Calculated properties

At the PET-OMat-S (machine-learned potential) level, Cd8S3SeTe4 in P3m1 shows a B$_0$ of 41 GPa.

According to HSEsol, Nb3Rh in Fm-3m (remark: doubtful: it includes the strain energy of another functional's geometry) has an energy relative to the Pm-3n phase of 109.2 meV/atom.

At the r2SCAN level, Ba$_2$KOSb in P4/mmm shows a V/N of 30.8 A^3/atom.

According to MACE-MPA-0+D3(BJ) (machine-learned potential), ZnSc2GeO6 in P-3m1 has a lowest optical phonon frequency at Γ (imaginary shown as negative) of -44.16 1/cm.

At the rev-vdW-DF2 level, Hf$_3$PtS$_3$Se$_5$ in P3m1 (remark: doubtful: it includes the strain energy of another functional's geometry) shows an E$_{form}$ of -1.20 eV per atom.

According to SevenNet-0 (machine-learned potential), CdMg$_6$S$_7$ in R3m has a V/N of 23.5 A^3/atom.

According to rVV10, ordered In$_{0.25}$Ga$_{0.75}$Te$_{0.25}$Se$_{0.25}$S$_{0.5}$ in Cm has a V/N of 27.2 A^3/atom.

According to SevenNet-l3i5 (machine-learned potential), FO$_4$Rb$_3$ in I4/mmm (remark: without LO-TO splitting) has a highest phonon wavenumber at q = 0 (without LO–TO splitting) of 1158 1/cm.

At the rMS-RPBEl level, ScTa$_2$ in Fd-3m shows an average DOS within approximately ±0.2 eV of the Fermi level of 2.134 states/eV per atom.

According to HSE06, Al$_2$Au$_2$Y in I4/mmm has a calculated band gap of 0.00 eV.

According to r2SCAN, CuSiSr$_2$ in R3m has a phonon resistivity ρ$_{ph}$ perpendicular to c at T = 300 K of 26.15 μΩ·cm, a phonon-limited electrical resistivity ρ$_c$ at 300 K of 821.4 μΩ·cm, a λ$_e$-ph of 0.316 and an electron mean free path λ (300 K) of 7.007 nm.

According to HSE12, Co$_3$Ni$_2$ in I4/mmm has an average DOS within approximately ±0.2 eV of the Fermi level of 0.234 states/eV per atom, a spin polarisation near the Fermi level of -21.67 % and a maximum site-projected spin moment of 2.261 Bohr magnetons.

According to GW (G₀W₀@r2SCAN), ordered Mg$_{0.5}$Cd$_{0.5}$Te$_{0.5}$S$_{0.5}$ in Pm (+3.6% shear deformation between [001] and [010]) has a calculated band gap of 2.23 eV.

According to vdW-DF3-opt2, ordered In$_{0.6}$Ga$_{0.2}$Al$_{0.2}$P in Cm (remark: doubtful: it includes the strain energy of another functional's geometry) has an E$_{form}$ of -0.31 eV per atom.

At the HSEsol level, O$_{12}$V$_6$W in R-3 (at the lattice parameters of In$_6$WO$_{12}$) shows a calculated band gap of 2.28 eV.

According to PBEsol, TiIr in Cmmm has a polycrystalline P-wave velocity of 5.097 km/s, a transverse sound velocity v$_t$ of the polycrystalline aggregate of 2.444 km/s and a θ$_D$^el of 335.0 K.

At the LMBJ level, GeHfLiRh in F-43m shows a calculated smallest valence-to-conduction band gap at the same k-point of 1.961 eV.

According to PBEsol+DMFT, β-BMo (under biaxial strain of +1.2% in the (100) plane) has a largest paramagnetic-state d-shell local moment at long times of 0.109 Bohr magnetons, a largest instantaneous d-shell magnetic moment of 1.720 Bohr magnetons and a quasiparticle mass enhancement of 1.089.

At the HSE06 level, Zn2SnGeN4 in I-4 shows a B$_0$ of 168 GPa.

At the r2SCAN level, Al$_3$PSb$_2$ in I-4m2 (under biaxial strain of -0.5% in the (110) plane) shows a calculated band gap of 1.17 eV.

At the MACE-MPA-0 (machine-learned potential) level, GaPSc$_2$ in Cmcm (under biaxial strain of +0.5% in the (001) plane) shows a lowest optical phonon frequency at Γ (imaginary shown as negative) of 80.22 1/cm.

According to LDA, Sr3Sc2O6 in I4/mmm has an effective mass of electrons of 1.31 m0.

According to r2SCAN, Al$_3$N$_2$P in P3m1 has a lowest optical phonon frequency at Γ (imaginary shown as negative) of 75.36 1/cm.

At the PBEsol level, AlC$_2$Nb$_2$ in Immm shows an E$_{form}$ of -0.27 eV per atom.